With r2SCAN+rVV10, we obtain for a-Se-Te-As (25 at.% Te and 5 at.% As, balance Se) (remark: a learned potential made the glass; this method failed its lab check; its conductivities tend to be low) a k<sub>AF</sub> (T = 100 K) of 0.120 W/(m·K), a k<sub>AF</sub> (T = 150 K) of 0.124 W/(m·K), a k<sub>AF</sub> (T = 200 K) of 0.126 W/(m·K), a k<sub>AF</sub> (T = 250 K) of 0.126 W/(m·K), a k<sub>AF</sub> (T = 400 K) of 0.127 W/(m·K) and a k<sub>AF</sub> (T = 500 K) of 0.127 W/(m·K). Calculations on amorphous In63Sn23Si8W6 oxide with r2SCAN+rVV10 (remark: a learned potential made the glass) yield a volumetric mass density of 6.44 g/cm³. With r2SCAN meta-GGA, we obtain for AlY metallic glass (atomic ratio Al:Y = 90:10) (remark: a learned potential made the glass; some cells are partly ordered; this method failed its lab check) a combined electronic and vibrational thermal conductivity at 600 K of 26.2 W/(m·K). Calculations on fluorine substituting for oxygen in a-LaAlO (atomic ratio La:Al:O = 20:20:60) with HSE06 hybrid DFT (remark: this method missed its lab check; a learned potential made the glass; only 3 of 6 sites gave a value) yield a trap level σ over sites (vertical transition -1 → 0, energies from E<sub>v</sub>) of 0.41 eV.